{"compound": "CaY2Te4", "space_group": "P2/m", "method": "r2SCAN+rVV10", "mass fraction released as Te in the first step [%]": 6.1}
{"compound": "CaMg₃Te₄", "space_group": "R3̄m", "method": "r2SCAN+rVV10", "mass fraction released as Te in the first step [%]": 61.4}